Compound & Symmetry & Case & Method & Result \\
\hline
Er4Pt9Al24 & P-1 & (010) surface, ending in PtAl over Al, Al, PtAl, 2 Al, Al, PtAl, Er, Al and PtAl2 and, on the other side, ending in 2 Al over Al, PtAl, Er, Al, Pt and 2 Al & r²SCAN & mean specific surface energy 1.75 J/m2; directionally averaged mean tensile surface stress f 1.9 N/m \\
A15 niobium stannide(1 1 0) & - & Sn-terminated, with Nb beneath and, on the other side, Nb-terminated, with Nb and Nb beneath & r²SCAN & mean specific surface energy 2.11 J/m2; directionally averaged mean tensile surface stress f 3.2 N/m \\
ordered Sb$_{2}$Se$_{2.25}$S$_{0.75}$(0 0 1) & P-1 & terminated by 2 Se, with 2 Sb and Se beneath and, on the other side, terminated by 2 Se, with 2 Sb and 2 Se beneath & r2SCAN+rVV10 & mean specific surface energy 0.22 J/m2; directionally averaged mean tensile surface stress f 0.2 N/m \\
Fe$_{13}$Ge$_{3}$(1 1 1) & Pm-3m & terminated by Fe (out of 4 Fe), with 3 Fe (out of 4 Fe) and FeGe$_{3}$ beneath and, on the other side, terminated by Fe (out of 4 Fe), with 3 Fe (out of 4 Fe) and 4 Fe beneath & r²SCAN & mean specific surface energy 2.14 J/m2; directionally averaged mean tensile surface stress f 1.1 N/m \\
DyCr4Al8 & I4/mmm & (110) surface, ending in 2 Cr over 2 Al and, on the other side, ending in 2 Al over 2 Al and DyCr2 & r²SCAN & mean specific surface energy 1.77 J/m2; directionally averaged mean tensile surface stress f 1.3 N/m \\
BaAu$_{5}$(10-10) & P6/mmm & BaAu-terminated, with Au beneath and, on the other side, Au-terminated, with 2 Au beneath & r²SCAN & mean specific surface energy 0.76 J/m2; directionally averaged mean tensile surface stress f 1.4 N/m \\
chalcopyrite InGaP2 & I-42d & (001) surface, ending in half a plane of InGa over 2 P & r²SCAN & mean specific surface energy 1.12 J/m2; empty surface state depth below E$_{C}$ 0.57 eV; directionally averaged mean tensile surface stress f 0.3 N/m \\
TiW$_{3}$(0 0 1) & P4/mmm & TiW-terminated, with 2 W beneath and, on the other side, terminated by 2 W, with TiW beneath & r²SCAN & mean specific surface energy 3.69 J/m2; directionally averaged mean tensile surface stress f 1.6 N/m \\
Cu2Al2SeS3 & C2 & (110) surface, ending in Cu over S and, on the other side, ending in S over Al & r²SCAN & mean specific surface energy 0.61 J/m2; directionally averaged mean tensile surface stress f -0.4 N/m \\
RuIn$_{3}$(0 0 1) & P4$_{2}$/mnm & terminated by half a layer of In, with In beneath and, on the other side, terminated by half a layer of In, with RuIn beneath & r²SCAN & mean specific surface energy 1.32 J/m2; directionally averaged mean tensile surface stress f 0.7 N/m \\
Nd$_{4}$Ni$_{3}$O$_{8}$(1 0 1) & I4/mmm & NiO-terminated, with NiO and O beneath and, on the other side, NiO-terminated, with O beneath & r2SCAN+U & mean specific surface energy 1.26 J/m2; offset of occupied surface levels above the VB edge 0.49 eV; directionally averaged mean tensile surface stress f 2.7 N/m \\
Zr9Pt11 & I4/m & (321) surface, ending in Pt over Zr2Pt2 and, on the other side, ending in Pt over Pt and Zr2Pt2 & r²SCAN & mean specific surface energy 1.58 J/m2; directionally averaged mean tensile surface stress f 0.9 N/m \\
La6Mg23Sb & Fm-3m & (110) surface, ending in half a plane of Mg over 2 La and, on the other side, ending in half a plane of Mg over La2Mg11Sb & r²SCAN & mean specific surface energy 0.92 J/m2; directionally averaged mean tensile surface stress f 0.5 N/m \\
LaPd$_{2}$O$_{4}$(0 0 1) & I4$_{1}$/a & terminated by half a layer of O, with La beneath and, on the other side, terminated by half a layer of O, with 2 Pd beneath & r²SCAN & mean specific surface energy 1.85 J/m2; directionally averaged mean tensile surface stress f -0.5 N/m \\
Ca$_{2}$Ni$_{12}$P$_{7}$(11-20) & P-6 & Ni-terminated, with CaP (out of Ca$_{2}$P), Ni and NiP beneath and, on the other side, terminated by Ca (out of Ca$_{2}$P), with NiP and P beneath & r²SCAN & mean specific surface energy 1.39 J/m2; directionally averaged mean tensile surface stress f 1.0 N/m \\
LaPdAl$_{4}$(0 1 0) & Cmcm & terminated by 2 Al, with Al beneath and, on the other side, Al-terminated, with La beneath & r²SCAN & mean specific surface energy 1.25 J/m2; directionally averaged mean tensile surface stress f 0.2 N/m \\